- MgGeP2 (I-42d), Rh substituting for Mg, 1 in 8: DFT (PBEsol) ΔE$_{sub}$ 1.05 eV
- BaPtZnIn (R3m), Fe substituting for Pt, 1 in 8: DFT (r2SCAN) near-Fermi-level density of states (DOS, window half-width ≈ 0.4 eV) 0.532 states/eV per atom, spin polarization around the Fermi energy -7.45 %, net spin magnetic moment per cell 2.63 μ_B, largest on-site spin moment 2.887 μ_B
- NaTl$_{2}$CrCl$_{6}$ (P$\bar{3}$m1): DFT (PBEsol) (remark: doubtful) orientationally averaged effective hole mass (harmonic average) 3.098 mₑ
- CaMnRuSi$_{2}$ (I$\bar{4}$m2), (100) surface, 6.0 Å thick layer: DFT (r2SCAN) near-Fermi-level density of states (DOS, window half-width ≈ 0.2 eV) 0.530 states/eV per atom, largest on-site spin moment 3.724 μ_B